Simulation summary

* CoTa₄Te₄ in Pbam: r²SCAN+rVV10 atomic volume 25.9 Å³/atom
* CrMn₂Co in P4/mmm: r2SCAN meta-GGA interband contribution to ε2 at 0.5 eV 45, interband contribution to ε2 at 0.75 eV 36, interband contribution to ε2 at 1 eV 26, interband contribution to ε2 at 1.25 eV 23, interband contribution to ε2 at 1.5 eV 28, interband contribution to ε2 at 2 eV 22
* La₃Pd₄Si₄ in Immm: r2SCAN meta-GGA atomic volume 20.5 Å³/atom
* Tl₂MoCl₂F₄ in C2/m: r²SCAN+U shifted to the HSE06 gap calculated absorption onset energy minus bandgap 1.65 eV, E_onset (direct absorption, α = 10/μm) 4.94 eV, α_direct at λ = 589 nm 0.00 per μm, ideal PCE at 0.5 μm absorber thickness (direct transitions only) 2.1 %
* Mo₈Mn in I4/mmm: r2SCAN meta-GGA total magnetic moment per atom 0.00 μB per atom
* MoNi2Pd6 in C2/m: r2SCAN meta-GGA atomic volume 14.0 Å³/atom
* niobium diarsenide in C2/m: r2SCAN meta-GGA electronic density of states at the Fermi level N(EF) 0.068 per eV per atom
* Ti₂MnIr₂CuGa₂ in P4̄m2: r2SCAN meta-GGA ρλ figure of merit along the worst transport axis 61.6 ×10⁻¹⁶ Ω m²
* Ce₂(CN₂)NBr in Cmmm: r2SCAN meta-GGA shortest C–N distance 1.23 Å, shortest Ce–N distance 2.32 Å, shortest Ce–Br distance 3.24 Å
* LaNiF5 in C2/c: r²SCAN+U shifted to the HSE06 gap refractive index nb at 589 nm 1.50, nc(589 nm) 1.51, refractive index at 589 nm normal to the bc plane 1.53
* Ta₇Cr₆ in R3̄m: r2SCAN meta-GGA Js 0.014 T, spin polarization at EF 0.0 %
* Nb₂CTeSe in P3m1: r²SCAN+rVV10 interband contribution to ε2 at 0.5 eV 55, interband contribution to ε2 at 0.75 eV 37, interband contribution to ε2 at 1 eV 24, interband contribution to ε2 at 1.25 eV 24, interband contribution to ε2 at 1.5 eV 19, interband contribution to ε2 at 2 eV 13
* CsAu₂UI₈ in C2/m: r²SCAN+rVV10 barycentre of the filled part of the U 5f band referenced to the valence band edge Ev -1.21 eV, 5p orbital population per I atom (occupied states) 5.2, barycentre of the filled part of the I 5p band referenced to the valence band edge Ev -1.97 eV
* Ba₆HfO₈ in Fm3̄m: HSE06 hybrid DFT calculated bandgap energy 3.81 eV
* α-neodymium metaborate: r2SCAN meta-GGA density of states effective mass for electrons 7.1 m₀, Nc at 300 K 4.7e+20 cm^-3, energy distance from the lowest conduction band to the next 0.29 eV, effective mass of holes 2.4 m₀, m*_DOS,h 4.0 m₀, Nv at 300 K 2e+20 cm^-3
* Mn2B3 in Cmcm: r2SCAN meta-GGA electronic density of states at the Fermi level N(EF) 0.43 per eV per atom
* Mg₂CdO₂(SO₄) in P1̄: r²SCAN with spin–orbit coupling spin splitting ΔEVB 0.00 meV, valence-band spin-splitting constant 0.00 eV Å, conduction-electron spin splitting 0.00 meV, linear spin-splitting coefficient of the conduction band 0.00 eV Å
* Ba₂CuGe₃ in Fmmm: r2SCAN meta-GGA plasma energy ħω_p 1.11 eV, root-mean-square Fermi velocity 3.06 ×10⁵ m/s, ρ0λ product 126 ×10⁻¹⁶ Ω m², minimum unscreened plasma frequency 0.88 eV, largest principal plasma frequency 1.35 eV, best-axis ρλ 95.5 ×10⁻¹⁶ Ω m²
* KFe(SO4)F in C2/c: r²SCAN+U shortest S–O distance 1.46 Å, shortest Fe–F distance 1.96 Å, shortest Fe–O distance 2.07 Å, shortest K–F distance 2.61 Å, shortest K–O distance 2.66 Å
* K₂Tl₂Te₂S in C2/m: r²SCAN+rVV10 wavelength of the reflectance dip 510 nm, dip reflectance 22 %
* Ba₃Sn₂S₇ in P2₁/c: r²SCAN+rVV10 elastic constant C44 18.9 GPa, elastic constant C55 15.1 GPa, elastic constant C66 16.4 GPa, elastic constant C15 2.3 GPa, elastic constant C25 -5.5 GPa, elastic constant C35 -5.7 GPa
* Na2ZrF6 in P21/c: r2SCAN meta-GGA elastic constant C46 2.7 GPa
* VFeCo₄Ga₂ in R3̄m: r2SCAN meta-GGA 3d orbital population per V atom (occupied states) 3.9, EF-referenced center of mass of the occupied V 3d partial DOS -2.66 eV, 3d orbital population per Fe atom (occupied states) 6.6, EF-referenced center of mass of the occupied Fe 3d partial DOS -3.51 eV, 3d orbital population per Co atom (occupied states) 7.9, EF-referenced center of mass of the occupied Co 3d partial DOS -2.52 eV
* BaCaPt₂Ga₄ in Amm2: r2SCAN meta-GGA absorption cross section per unit volume of a small sphere in water from 400 to 700 nm 22 μm²/μm³, absorption cross section per unit volume of a small sphere in water from 700 to 1350 nm 6.2 μm²/μm³